Task: estimate the BLYP result for the (0001) surface of Ir3Rh (P63/mmc) (11.0 Å film) (remark: doubtful: it includes the strain energy of another functional's geometry).
Answer: surface energy per unit area 1.40 J/m^2

Task: estimate the DFT (LDA) result for the neutral phosphorus self-interstitial in K<sub>2</sub>P<sub>3</sub> (Fmmm) (P-rich limit, 30-atom supercell) (remark: doubtful: it includes the strain energy of another functional's geometry).
Answer: E<sub>form</sub> 0.94 eV